According to DFT-r2SCAN, Pd5 Se1 Sr1 [P4/mmm] has a crystallographic density Dx of 9.20 g/cm³, an E_hull (compound itself excluded from the hull) of 334 meV per atom, a cohesive energy per atom of 3.89 eV/atom and a total density of states (TDOS) at EF of 0.35 per eV per atom.
At the r2SCAN+U level, Ni9 O10 [P-1] shows a volumetric swelling on lithium uptake of 0.7 %, an average Li insertion potential vs. Li metal of 3.84 V, a ΔE vs. competing phases (Li-filled host) of 16 meV per atom and an average binding energy of interstitial Li of 3.84 eV.
According to DFT-r2SCAN, the (0001) surface of Ca2Al3Ge [R-3m] has a surface energy γ of 0.8 J/m2.
At the DFT-r2SCAN level, a neutral La vacancy in Ga3 La3 Pt8 [C2/m] (La-rich) shows a defect formation enthalpy ΔHf of 4.8 eV.
According to DFT-r2SCAN, Cr2GaC MAX phase [P63/mmc] (no spin) has a crystallographic density Dx of 7.08 g/cm³, a cohesive energy per atom of 4.37 eV/atom and a total density of states (TDOS) at EF of 0.693 per eV per atom. Experiment gives Cr2GaC (P63/mmc) a density of 6.81 g/cm³ (theoretical density from lattice parameters).
According to DFT-r2SCAN, Nb4 O32 Pd1 Sr23 [Cm] has a formation energy of -3.0 eV/atom.
According to r2SCAN+rVV10, Al1 La3 O6 [Cmc21] has a shear modulus of 50 GPa and an elastic modulus (E) of 132 GPa.
According to the study of a defect (r2SCAN, against HSE06's band edges), an interstitial P atom in Cd1 Cu2 S4 Si1 [Pmn21] has a mid-gap defect formation energy in the most favourable chemical-potential limit of 2.55 eV and a midgap interstitial formation energy E_form relative to the elemental phase of 2.45 eV.
According to r2SCAN+rVV10, As1 Cu1 In2 Te2 [Cc] has an atomic volume of 29 Å^3/atom.
According to DD-r2SCANH with spin-orbit coupling, Al1 As3 Ca3 [Pnma] has a DD-r²SCANH direct–fundamental gap difference Eg,dir − Eg of 0.00 eV.
At the DFT-r2SCAN level, Al4 Fe3 Mn1 [P4/mmm] shows an atomic volume of 13 Å^3/atom.
At the r2SCAN+rVV10, with faces that a learned potential relaxed and DFT didn't level, S12 Ta7 [Pnnm] shows a 5 nm particle formation energy from slabs optimized with a machine learning potential rather than DFT of -1.077 eV/atom.